hexagonal AsC2Hf4Sb (P-6m2, No. 187), Nb_Hf defect (site 1 of 2), 1 in 16
functional: r2SCAN meta-GGA
substitution energy: 0.62 eV

tetragonal CoFe6Ni5 (P4/mmm, No. 123), Ru_Co defect, 1 in 4
functional: r2SCAN meta-GGA
substitution energy: 0.72 eV

tetragonal CuInSiTe4 (I-4, No. 82), S_Te defect, 1 in 20
functional: TM
remark: doubtful: it includes the strain energy of another functional's geometry
substitution energy: -0.63 eV

orthorhombic Cd2Hg2STe3 (Pmm2, No. 25), Se_Te defect (site 1 of 3), 1 in 12
functional: DFT-LDA
remark: doubtful: it includes the strain energy of another functional's geometry
substitution energy: -0.32 eV

monoclinic Au3BaGe (C2/m, No. 12), Ag_Au defect (4-fold site), 1 in 18
functional: MS-B86bl
remark: doubtful: it includes the strain energy of another functional's geometry
substitution energy: 0.29 eV

beta′-MoO3 (P21/c), Co substituting for Mo (site 1 of 2), 1 in 8
functional: r2SCAN meta-GGA
remark: doubtful
substitution energy: 8.13 eV

niobium gallium carbide MAX phase, Al_Ga defect, 1 in 8
functional: r2SCAN meta-GGA
substitution energy: 0.08 eV

orthorhombic calcium titanate (Pnma, No. 62), Mg_Ca defect, 1 in 8
functional: optB88-vdW
remark: doubtful: it includes the strain energy of another functional's geometry
substitution energy: 1.90 eV

trigonal AuSiY (P31m, No. 157), Ag_Au defect, 1 in 9
functional: HSE06 hybrid DFT
substitution energy: 0.57 eV

Ti2S3 (R-3), Cl substituting for S, 1 in 18
functional: PET-MAD-S 1.6 (machine-learned potential)
substitution energy: 0.10 eV

A15 CoV3, Pd_Co defect, 1 in 8
functional: BEEF-vdW
substitution energy: 0.40 eV

enargite-type Cu3S4Sb, Zn_Cu defect (site 1 of 2), 1 in 12
functional: r2SCAN+SOC
remark: doubtful: it includes the strain energy of another functional's geometry
substitution energy: -0.52 eV

orthorhombic NbRh (Pmma, No. 51), Cr_Nb defect (site 1 of 2), 1 in 12
functional: r2SCAN meta-GGA
substitution energy: 0.64 eV

trigonal CdMgSSe (P3m1, No. 156), As_S defect (site 3 of 3), 1 in 9
functional: HSE06 hybrid DFT
substitution energy: 3.08 eV

rhombohedral BaBiO3 (R-3), Au substituting for Bi (site 2 of 2), 1 in 6
functional: DFT (PBEsol)
substitution energy: 3.07 eV

tetragonal Ge2SbSc4 (I-42d, No. 122), As_Sb defect, 1 in 4
functional: HSE06 hybrid DFT
substitution energy: -0.78 eV

bcc molybdenum, Na_Mo defect, 1 in 32
functional: TPSS
remark: doubtful: it includes the strain energy of another functional's geometry
substitution energy: 3.36 eV

tetragonal IrRh2Ti3 (P4/mmm, No. 123), Mn_Ti defect (next to 4 Ir, 4 Rh and 4 Ti), 1 in 12
functional: MACE-MPA-0 (machine-learned potential)
substitution energy: 0.80 eV

KV3Sb5 (P6/mmm), Si substituting for Sb (3-fold site), 1 in 15
functional: r2SCAN meta-GGA
substitution energy: 0.40 eV

triclinic Ba2LaO6Ru (P-1, No. 2), Sc_Ba defect, 1 in 6
functional: WC
remark: not the ground state; doubtful: it includes the strain energy of another functional's geometry
substitution energy: 0.12 eV

NiCuAl2 (Fm-3m), Fe substituting for Al, 1 in 16
functional: WC
remark: doubtful: it includes the strain energy of another functional's geometry
substitution energy: 0.92 eV

TlPbBr3 (Cmcm), S substituting for Br (2-fold site), 1 in 18
functional: HSE06 hybrid DFT
substitution energy: 2.33 eV

Sb2Se2Te (R-3m), Al substituting for Sb, 1 in 26
functional: HSE06+D3(BJ)
substitution energy: -1.13 eV

In2Al5As6Sb (Cm), Zn substituting for Al (site 1 of 5), 1 in 10
functional: HSE06 hybrid DFT
substitution energy: 1.38 eV

FeSi2 (P4/mmm), Re substituting for Si, 1 in 16
functional: HSE06 hybrid DFT
remark: doubtful: it includes the strain energy of another functional's geometry
substitution energy: 2.20 eV

CaCl2 (P42/mnm), Y substituting for Ca, 1 in 8
functional: vdW-DF
substitution energy: 2.12 eV

orthorhombic magnesium aluminate (MgAl2O4) (Cmcm, No. 63), Au_Mg defect, 1 in 10
functional: SevenNet-0 (machine-learned potential)
remark: doubtful
substitution energy: 7.06 eV

Ca2Ni4InSb3 (C222), La substituting for Ca, 1 in 6
functional: r2SCAN+SOC
remark: doubtful: it includes the strain energy of another functional's geometry
substitution energy: -0.93 eV

tetragonal Ge7Sn5 (P-4m2, No. 115), B_Ge defect (site 4 of 4), 1 in 14
functional: MACE-MPA-0 (machine-learned potential)
substitution energy: 1.06 eV

tetragonal C2N2Nb3Ti (I4/mmm, No. 139), Mo_Nb defect (next to 2 C and 4 N), 1 in 12
functional: DFT (PBEsol)
substitution energy: 1.73 eV

chalcopyrite cadmium tin arsenide, S_As defect, 1 in 20
functional: r2SCAN+SOC
remark: doubtful: it includes the strain energy of another functional's geometry
substitution energy: -0.22 eV

tetragonal AlCu2GaTe4 (I-4, No. 82), Ge_Al defect, 1 in 4
functional: r2SCAN meta-GGA
substitution energy: 1.81 eV